| Formula | Symmetry | Case | Theory | Remark | Result |
|---|---|---|---|---|---|
| Pt<sub>4</sub>PdNi<sub>3</sub>Ge<sub>8</sub> | Cm | Cu<sub>Ni</sub> (site 3 of 3), 1-in-6 replacement | PET-OMat-S (machine-learned potential) | - | substitutional energy 0.78 eV |
| NaCuBrI | P3m1 | (11-20) slab, 10.8 Å slab | PET-OMAD-S (machine-learned potential) | - | surface energy σ 0.12 J m-2 |
| Bi$_2$CeLi$_3$ | C2/m | - | GGA-PBEsol | - | net spin moment 0.16 μB/atom |
| InGa<sub>2</sub>P<sub>2</sub>Sb | Cm | - | PBEsol+D3 | doubtful: it includes the strain energy of another functional's geometry | enthalpy of formation -0.23 eV atom⁻¹ |
| yttrium(III) telluride (Y<sub>2</sub>Te<sub>3</sub>) | Fddd | - | r2SCAN meta-GGA | - | enthalpy of formation -1.71 eV atom⁻¹ |
| MgS<sub>2</sub> | Pa-3 | (001) slab, 12.1 Å slab | GGA-PBEsol | - | conduction band minimum below the vacuum level 3.22 eV |
| Y2ZrAs3 | I4/mmm | - | r2SCAN-L | doubtful: it includes the strain energy of another functional's geometry | enthalpy of formation -1.52 eV atom⁻¹ |
| Mo<sub>3</sub>Al<sub>2</sub>C | P4<sub>1</sub>32 | (001) slab, 5.1 Å slab | PET-OMAD-S (machine-learned potential) | - | surface energy σ 2.69 J m-2 |